| Crystal | Space group | Theory | Energy above the convex hull of other compositions from a machine-learning potential [meV/atom] | P_MLIP (DFT cell) [GPa] |
|---|---|---|---|---|
| ThSe3 | P21/m, no. 11 | the learned potential PET-MAD | 10 | 2.3 |